Task: estimate the r²SCAN result for the (01-15) face of PbZrO3 [R3m, No. 160].
Answer: surface energy 1.12 J/m2

Q: What does r²SCAN give for the (10-14) face of Nb3BN [R-3, No. 148]?
A: The surface energy is 2.51 J/m2.

Task: estimate the r²SCAN+rVV10 result for the (210) face of K5InSe4 [Pbca, No. 61].
Answer: surface energy 0.33 J/m2

Task: estimate the r²SCAN result for the (02-21) face of MgAl2SiO6 [R3, No. 146].
Answer: surface energy 1.88 J/m2

Q: What does r²SCAN+rVV10 give for the (01-15) surface of BeInAsTe [R3m] (remark: may be polar)?
A: The surface energy is 0.78 J/m2.

Q: What does r²SCAN+rVV10 give for the (02-21) face of LaN [R3m, No. 160]?
A: The surface energy is 1.24 J/m2.

Q: What does r²SCAN give for the (010) surface of YTcRu [Cmcm]?
A: The surface energy is 1.93 J/m2.

Q: What does r²SCAN give for the (010) surface of Ta2MoTcNi2B4 [Pmm2] (no spin)?
A: The surface energy is 3.17 J/m2.